Task: estimate the HISS result for V_O with 2 N substituting for 2 adjacent O, near the amorphous SiO$_2$/amorphous InGaZnO$_4$ interface (z = 0.7 Å into amorphous InGaZnO$_4$, with z = 0 at interface 2) (remark: one site in one model; a lower structure may be missing; its depth differs with its charge; not checked against measurements).
Answer: passivation reaction energy (negative if exothermic) exchanging atoms with N2 molecules and O2 molecules (Fermi level at mid-gap of amorphous InGaZnO4) 9.91 eV

Q: What does HISS give for an O vacancy with 2 N in place of 2 O beside it near the interface of amorphous HfO2 on monolayer MoS2 (z = 1.1 Å into amorphous HfO$_2$, with z = 0 at interface 1) (remark: one site in one model; the defect moves or rebonds away from this site; a lower structure may be missing; involves a charge at which two N have bonded as N2 or its anion; includes a wider rearrangement of the stack; not checked against measurements)?
A: The passivation reaction energy (negative if exothermic) exchanging atoms with N2 molecules and O2 molecules (Fermi level at mid-gap of monolayer MoS2) is 5.96 eV.

Q: What does HISS give for an O vacancy with 2 N in place of 2 O beside it near the interface of orthorhombic Hf0.5Zr0.5O2(100) on amorphous SiO2 (0.7 Å into the orthorhombic Hf0.5Zr0.5O2 from interface 1) (remark: one site in one model; a lower state of another sort isn't counted; involves a charge at which two N have bonded as N2 or its anion; the defect moves or rebonds away from this site; includes a wider rearrangement of the stack; not checked against measurements)?
A: The passivation reaction energy (negative if exothermic) exchanging atoms with N2 molecules and O2 molecules (Fermi level at mid-gap of orthorhombic Hf0.5Zr0.5O2) is 6.37 eV.